Compound	Space group	Case	Functional	Result
tetragonal Ag3AuIn8	P422, No. 89	-	r2SCAN	ω_max(Γ) of the simulation cell 158.4 1/cm; enthalpy of mixing ΔH_mix from the I4/mcm end members AgIn2 and AuIn2 -4.748 meV per atom
wolframite-type MgMoO4	-	substitutional lead impurity at the magnesium site, substitution level 1/4	HSE06	energy of substitution 4.66 eV
tetragonal Ta2Si	I4/mcm, No. 140	-	vdW-DF3-opt2	density of states N(E) averaged over approximately E_F ± 0.4 eV 0.600 states/eV per atom
orthorhombic BaAgAuF12	Pmm2, No. 25	-	r2SCAN+D3(BJ)	V/N 16.4 Å³ per atom